Computed values

SiH2Cl2(ads) → SiHCl2(ads) + H(ads) over Si-precovered (14.4 per nm²) Ru/Si-terminated RuSi(110) of the CsCl type, lateral cell area: 0.97 nm²
functional: r2SCAN+rVV10//rev-vdW-DF2
remark: the same calculation in rev-vdW-DF2 missed its lab check on clean surfaces' barriers; the surface itself rearranges
activation barrier for the back reaction starting from separately adsorbed products: 1.20 eV

the reaction SiH4* → SiH3* + H* on Si-terminated NbSi2(10-12) precovered with 16.9 Nb per nm², 1.53 nm² cell
functional: rev-vdW-DF2
remark: this method missed its lab check on clean surfaces' barriers; the surface itself rearranges; the layer rearranges into a lower form than its reference; an adsorbed state may be short-lived; counts from the reactant's rearranged layer; the layer is metastable
activation barrier for the back reaction starting from separately adsorbed products: 0.76 eV

SiH3Cl(ads) → SiH3(ads) + Cl(ads) on tetragonal WSi2(112) (Si termination, Si precoverage 14.5 nm⁻²), lateral cell area: 1.24 nm²
functional: r2SCAN+rVV10//rev-vdW-DF2
remark: the same calculation in rev-vdW-DF2 missed its lab check on clean surfaces' barriers; the surface itself rearranges; the search may have missed a lower arrangement of the layer
activation barrier for the back reaction starting from separately adsorbed products: 1.94 eV

the reaction Si2H6* + F* → SiH3SiH2* + HF* on Ir(211) precovered with 12.8 F per nm², 1.09 nm² cell
functional: rev-vdW-DF2
remark: this method missed its lab check on clean surfaces' barriers; the layer rearranges into a higher form than its reference, and a lower one may exist; an adsorbed state may be short-lived; an adsorbate has partly split; an earlier saddle may be higher; the top lies below the separated reactants or products
activation barrier for the back reaction starting from separately adsorbed products: 1.35 eV